First-principles data

orthorhombic Sc2LaS4 (Pnma); DFT (r2SCAN); bulk modulus 87 GPa
cubic ZrCa6S8 (Fm-3m); DFT (r2SCAN); bulk modulus 55 GPa
trigonal AlNaPH (P3m1); r2SCAN+rVV10; bulk modulus 43 GPa
monoclinic Ni2Sc6N (P21/c); DFT (r2SCAN); bulk modulus 89 GPa